{"formula": "tetragonal CrNbN₂", "sg": "P4/mmm", "xc": "GGA-PBEsol", "atomic volume [A^3/atom]": 9.7}
{"formula": "trigonal Zr₃HfN₄", "sg": "P-3m1", "case": "ordering with P-3m1 symmetry, 25% of pairs unlike", "xc": "GGA-PBEsol", "heat of formation [eV atom⁻¹]": -1.93}
{"formula": "tetragonal ZnMgNa₂As₂", "sg": "P-4m2", "case": "(001) plane strained biaxially by +2%, remaining dimensions unchanged", "xc": "DFT-LDA", "energy relative to the unstrained structure [meV atom⁻¹]": 5.452, "⟨σ_∥⟩ (tension positive) [GPa]": 2.033}
{"formula": "trigonal Zn₃Cd₃Mg₂O₈", "sg": "P3m1", "case": "(11-20) in-plane biaxial strain of -1.2%", "xc": "GGA-PBEsol", "atomic volume [A^3/atom]": 13.3}